| Crystal | Symmetry | Case | Functional | Remark | Relative volume change at 18% compressive strain [%] | Relative volume change at 20% compressive strain [%] | Relative volume change at 22% compressive strain [%] | Relative volume change at 24% compressive strain [%] | Relative volume change at 26% compressive strain [%] | Relative volume change at 28% compressive strain [%] |
|---|---|---|---|---|---|---|---|---|---|---|
| MoSi2 | I4/mmm, #139 | C11b crystal, compressed along [001], cell otherwise free to relax | r²SCAN | past the first instability in r2SCAN | -8.0 | -8.6 | -9.5 | -10.5 | -11.6 | -12.5 |